Crystal  System  Functional  Remark  Result
low-cristobalite SiO2(101) carrying 4.9 single silanol (≡Si–OH) sites per nm²  etch step (*O)2SiF2 + NH3(g) → (*O)SiF2(NH2) + *OH (NH3 breaking the Si-O back bond; once the site has reacted with 1 HF), cell area 1.63 nm²  HSE06-D3(BJ)//r²SCAN+rVV10  r2SCAN+rVV10 missed its lab check on barriers  E_act (adsorbed reactants → TS) 1.50 eV; transition state energy E_TS referenced to the free reactants 0.81 eV; E_a,rev 0.53 eV
H/Si(111) at a coverage of one H on every top-layer Si atom  etch step (*Si)GeCl3 + HCl(g) → *SiH + GeCl4(g) (HCl breaking the last Ge-Si back bond), cell area 1.15 nm²  RPBE//r²SCAN+rVV10  r2SCAN+rVV10 missed its lab check on barriers  E_act (adsorbed reactants → TS) 2.49 eV; transition state energy E_TS referenced to the free reactants 2.53 eV; backward barrier from the surface-bound products 2.68 eV; ΔE_overall (maximum of later-state minus earlier-state energy, incl. desorption) 2.53 eV